{"formula": "theta-Al2O3", "sg": "C2/m, no. 12", "case": "N-Si pair (N_O–Si_Al), charge +1, at a 3-fold site of O, C1 symmetry", "xc": "r2SCAN meta-GGA", "⟨d(Si–O)⟩ over 3 O neighbors of the defect Si [Å]": 1.653, "N–Si bond length at the defect [Å]": 1.717, "total spin magnetic moment [Bohr magnetons]": 1}